Task: estimate the MS-PBEl result for S substituting for Te in Na3TeF (space group Pm-3m) (1 in 8).
Answer: threshold energy for strong absorption (10 per micrometer) 4.072 eV, reflectivity R(λ = 589 nm) 12.03 %, refractive index at 589 nm 2.062 and imaginary refractive index (589 nm) 0.000

Q: What does M06-SX give for GaGeS3 (space group P-31m)?
A: The threshold energy for strong absorption (10 per micrometer) is 3.180 eV, the reflectivity R(λ = 589 nm) is 23.30 %, the refractive index at 589 nm is 2.866, the imaginary refractive index (589 nm) is 0.000, the refractive index at 193 nm is 2.837 and the imaginary refractive index (193 nm) is 1.694.

Q: What does r2SCAN meta-GGA give for In5Sb3S3 (space group Pmm2)?
A: The threshold energy for strong absorption (10 per micrometer) is 1.879 eV, the reflectivity R(λ = 589 nm) is 32.13 %, the refractive index at 589 nm is 3.461, the imaginary refractive index (589 nm) is 0.704, the refractive index at 193 nm is 1.090 and the imaginary refractive index (193 nm) is 1.950.

Q: What does SCAN0 give for SrTeV2O8 (space group C2/m)?
A: The threshold energy for strong absorption (10 per micrometer) is 3.773 eV, the reflectivity R(λ = 589 nm) is 13.56 %, the refractive index at 589 nm is 2.166, the imaginary refractive index (589 nm) is 0.000, the refractive index at 193 nm is 2.265 and the imaginary refractive index (193 nm) is 0.967.

Task: estimate the SCAN result for SnSr4S5 (space group I4/m).
Answer: threshold energy for strong absorption (10 per micrometer) 1.799 eV, refractive index at 193 nm 1.866 and imaginary refractive index (193 nm) 1.206

Task: estimate the revTPSS result for PbSnO3 (lead metastannate) (space group C2/m).
Answer: threshold energy for strong absorption (10 per micrometer) 2.889 eV, reflectivity R(λ = 589 nm) 19.20 %, refractive index at 589 nm 2.560, imaginary refractive index (589 nm) 0.002, refractive index at 193 nm 2.118 and imaginary refractive index (193 nm) 1.307

Q: What does r2SCAN meta-GGA give for PtSbAs (space group P213)?
A: The threshold energy for strong absorption (10 per micrometer) is 0.987 eV, the reflectivity R(λ = 589 nm) is 53.18 %, the refractive index at 589 nm is 5.209, the imaginary refractive index (589 nm) is 2.440, the refractive index at 193 nm is 1.528 and the imaginary refractive index (193 nm) is 2.308.

Q: What does DFT (PBEsol) give for CdZn2S2Se (space group Cmc2_1)?
A: The threshold energy for strong absorption (10 per micrometer) is 3.189 eV, the reflectivity R(λ = 589 nm) is 22.60 %, the refractive index at 589 nm is 2.789, the imaginary refractive index (589 nm) is 0.236, the refractive index at 193 nm is 2.362 and the imaginary refractive index (193 nm) is 2.049.

Q: What does DFT (PBEsol) give for SnS (tin(II) sulfide) (space group P2_1/m)?
A: The threshold energy for strong absorption (10 per micrometer) is 1.156 eV, the reflectivity R(λ = 589 nm) is 54.28 %, the refractive index at 589 nm is 4.896, the imaginary refractive index (589 nm) is 2.842, the refractive index at 193 nm is 1.071 and the imaginary refractive index (193 nm) is 1.975.
Measurements on SnS (orthorhombic) find a refractive index of 3.6 (single crystal, infrared, extrapolated to zero wavelength, excluding lattice and free-carrier parts, infrared reflection).

Task: estimate the r2SCAN meta-GGA result for CdLiAgSiSe3S (space group P1).
Answer: threshold energy for strong absorption (10 per micrometer) 2.992 eV, reflectivity R(λ = 589 nm) 21.41 %, refractive index at 589 nm 2.720, imaginary refractive index (589 nm) 0.086, refractive index at 193 nm 2.271 and imaginary refractive index (193 nm) 1.394

Q: What does DFT (PBEsol) give for Sn4Ge4SeSTe6 (space group Pm)?
A: The threshold energy for strong absorption (10 per micrometer) is 0.742 eV, the reflectivity R(λ = 589 nm) is 74.02 %, the refractive index at 589 nm is 3.585, the imaginary refractive index (589 nm) is 5.845, the refractive index at 193 nm is 1.078 and the imaginary refractive index (193 nm) is 1.954.

Task: estimate the DFT (PBEsol) result for a neutral O vacancy in Na2TlNbO4 (space group I-42m) (32-atom cell).
Answer: threshold energy for strong absorption (10 per micrometer) 1.565 eV, reflectivity R(λ = 589 nm) 12.65 %, refractive index at 589 nm 1.972, imaginary refractive index (589 nm) 0.444, refractive index at 193 nm 2.018 and imaginary refractive index (193 nm) 1.254